Crystal; Symmetry; System; Functional; Remark; Result
orthorhombic RhCo₂Ni; Pmm2, no. 25; uniaxial strain ε = -2.4% along [010]; GGA-PBE; -; "density of states within about 0.2 eV of the Fermi level 1.011 states/eV per atom; spin polarisation near the Fermi level -38.26 %; largest spin moment on one atom 1.816 μB; energy relative to the unstrained cell 7.159 meV/atom; uniaxial stress, positive in tension -7.835 GPa"
NbTa2; P-3m1; on the lattice of NbW2; GGA-PBEsol; -; density of states within about 0.2 eV of the Fermi level 1.194 states/eV per atom
tetragonal Li₂MnCoP₂; P4̄m2, no. 115; +1% biaxial strain in (001), no Poisson relaxation; r²SCAN+rVV10; -; "density of states within about 0.2 eV of the Fermi level 0.475 states/eV per atom; energy relative to the unstrained cell 1.958 meV/atom; mean in-plane stress, positive in tension 2.307 GPa"
LuNi4Sn; F-43m; -; GGA-PBEsol; -; density of states within about 0.2 eV of the Fermi level 0.845 states/eV per atom
hexagonal ordered Sn₀.₅Ge₀.₅; P6₃/mmc, no. 194; -; GGA-PBE; doubtful; density of states within about 0.2 eV of the Fermi level 0.492 states/eV per atom
tetragonal AgGaSn; I4mm, no. 107; biaxially strained by +2% in the (001) plane; DFT-LDA; -; density of states within about 0.2 eV of the Fermi level 0.405 states/eV per atom
α-ditantalum carbide; P3̄m1, no. 164; at a pressure of 5 GPa; SCAN; -; density of states within about 0.2 eV of the Fermi level 0.226 states/eV per atom
rhombohedral LaScCO; R3m, no. 160; same cell size and shape as LaLuCO; GGA-PBEsol; doubtful; density of states within about 0.2 eV of the Fermi level 0.143 states/eV per atom
tetragonal ScCu₂; I4/mmm, no. 139; at a pressure of 15 GPa; DFT-LDA; -; "density of states within about 0.2 eV of the Fermi level 0.365 states/eV per atom; mean Fermi velocity 5.167 10⁵ m/s"
WMoC; P3m1; -3% uniaxial strain along [1-100]; DFT-LDA; -; "density of states within about 0.2 eV of the Fermi level 0.480 states/eV per atom; mean Fermi velocity 6.558 10⁵ m/s"
rhombohedral Ta₂CS; R3̄m, no. 166; -3.6% biaxial strain in (101̄0), no Poisson relaxation; r2SCAN meta-GGA; -; "density of states within about 0.2 eV of the Fermi level 0.315 states/eV per atom; mean Fermi velocity 6.293 10⁵ m/s; energy relative to the unstrained cell 63.61 meV/atom; mean in-plane stress, positive in tension -22.48 GPa"
orthorhombic CrWB₂; Amm2, no. 38; +2.4% biaxial strain in (100), no Poisson relaxation; DFT-LDA; -; "density of states within about 0.2 eV of the Fermi level 0.645 states/eV per atom; mean Fermi velocity 3.832 10⁵ m/s; energy relative to the unstrained cell 25.53 meV/atom; mean in-plane stress, positive in tension 17.65 GPa"
cubic HgTi₃; Pm3̄m, no. 221; -; GGA-PBE; -; density of states within about 0.2 eV of the Fermi level 1.240 states/eV per atom
rhombohedral ordered Sn₀.₂Ge₀.₁Si₀.₇; R3m, no. 160; biaxially strained by -3% in the (0001) plane; rev-vdW-DF2; -; "density of states within about 0.2 eV of the Fermi level 0.112 states/eV per atom; energy relative to the unstrained cell 21.52 meV/atom; mean in-plane stress, positive in tension -4.940 GPa"
W4Ag3; Fmm2; -1.5% uniaxial strain along [001]; r2SCAN meta-GGA; -; "density of states within about 0.2 eV of the Fermi level 0.551 states/eV per atom; energy relative to the unstrained cell 2.521 meV/atom; uniaxial stress, positive in tension -3.373 GPa"
Al3Ir; P63/mmc; -; DFT-LDA; -; density of states within about 0.2 eV of the Fermi level 0.283 states/eV per atom
hexagonal HgSiN₂; P6̄m2, no. 187; -; DFT-LDA; -; "density of states within about 0.2 eV of the Fermi level 0.448 states/eV per atom; mean Fermi velocity 4.161 10⁵ m/s"
monoclinic ordered NiGe₀.₅Si₀.₅; P2₁/m, no. 11; biaxially strained by -2.4% in the (001) plane; DFT-LDA; -; density of states within about 0.2 eV of the Fermi level 0.311 states/eV per atom
trigonal ZrSi₃Ge₄; P3m1, no. 156; -; GGA-PBEsol; doubtful; density of states within about 0.2 eV of the Fermi level 0.162 states/eV per atom
rhombohedral Ni₂Cu₃Al₂; R3m, no. 160; -; GGA-PBE; -; density of states within about 0.2 eV of the Fermi level 0.480 states/eV per atom
orthorhombic ordered PbGe₀.₅Si₂.₅; Cmm2, no. 35; -; GGA-PBEsol; -; density of states within about 0.2 eV of the Fermi level 0.062 states/eV per atom
hexagonal ordered Ta₀.₅Nb₀.₅N; P6̄m2, no. 187; biaxially strained by +3% in the (0001) plane; GGA-PBEsol; -; "density of states within about 0.2 eV of the Fermi level 0.231 states/eV per atom; mean Fermi velocity 4.921 10⁵ m/s; energy relative to the unstrained cell 42.23 meV/atom; mean in-plane stress, positive in tension 20.49 GPa"
rhombohedral Rh₃Cu₃Al₂; R3̄m, no. 166; -; GGA-PBEsol; -; density of states within about 0.2 eV of the Fermi level 0.728 states/eV per atom
monoclinic Fe₂CoNi; P2/m, no. 10; -; r2SCAN meta-GGA; -; "density of states within about 0.2 eV of the Fermi level 0.679 states/eV per atom; mean Fermi velocity 3.789 10⁵ m/s; spin polarisation near the Fermi level -61.86 %; largest spin moment on one atom 2.799 μB"
beta-tin-type indium(III) antimonide; -; biaxially strained by -0.5% in the (001) plane; r²SCAN+rVV10; -; "density of states within about 0.2 eV of the Fermi level 0.381 states/eV per atom; mean Fermi velocity 12.57 10⁵ m/s"
tetragonal ordered Ti₀.₅Zr₀.₅C; P4/mmm, no. 123; -; GGA-PBE; -; "density of states within about 0.2 eV of the Fermi level 0.156 states/eV per atom; mean Fermi velocity 4.829 10⁵ m/s"
LaPd2Ge2; I4/mmm; at 4 GPa; GGA-PBE; -; density of states within about 0.2 eV of the Fermi level 0.551 states/eV per atom
hexagonal TiHfSi; P6₃/mmc, no. 194; -; DFT-LDA; doubtful; density of states within about 0.2 eV of the Fermi level 0.372 states/eV per atom
orthorhombic Ti₂IrCo₂Al; Amm2, no. 38; biaxially strained by +0.75% in the (100) plane; vdW-DF-cx; -; "density of states within about 0.2 eV of the Fermi level 0.765 states/eV per atom; energy relative to the unstrained cell 0.990 meV/atom; mean in-plane stress, positive in tension 1.669 GPa"
IrRhAl6; P-6m2; -; r2SCAN meta-GGA; -; density of states within about 0.2 eV of the Fermi level 0.253 states/eV per atom
orthorhombic EuZnSn; Immm, no. 71; -; r²SCAN+D3(BJ); -; "density of states within about 0.2 eV of the Fermi level 0.917 states/eV per atom; spin polarisation near the Fermi level 77.94 %; largest spin moment on one atom 6.523 μB"
orthorhombic Ni₂PtPd; Pmmm, no. 47; -; rSCAN; -; "density of states within about 0.2 eV of the Fermi level 1.137 states/eV per atom; mean Fermi velocity 3.066 10⁵ m/s; spin polarisation near the Fermi level -69.08 %; largest spin moment on one atom 0.879 μB"